First-principles data

amorphous In-Ga-Zn oxide (In:Ga:Zn = 1:1:2), metal with a share of the trapped electrons at an O vacancy (charge 0) | HSE06 ΔSCF on r²SCAN geometries (remark: not checked against measurements; a learned potential made the glass; some sites include a lasting rearrangement of the glass) | average Ga 2p chemical shift at 22 gallium sites from the mean gallium binding energy in the defect-free film -0.38 eV | lowest Ga 2p binding energy shift among 22 Ga sites with respect to the Ga average in the defect-free film -0.85 eV | maximum ΔE_B(Ga 2p) over 22 Ga-occupied sites, referenced to the mean for Ga in the defect-free film 0.15 eV | Ga 2p XPS BE shift variability between sites where the probed atom is Ga (1 SD, n = 22) 0.26 eV